DFT results

r2SCAN predicts that cubic Cr₃GaGeV₃ (Ia-3) has a shear modulus of 99 GPa and a Young's modulus of 229 GPa.